Simulation summary

Cd$_{7}$S$_{2}$Se$_{2}$Te$_{3}$ (R3m, rhombohedral) by HSE06 => calculated VBM–CBM gap 0.83 eV
Ga$_{5}$PAs$_{3}$Sb (R3m, rhombohedral) by HSE06 => calculated VBM–CBM gap 0.50 eV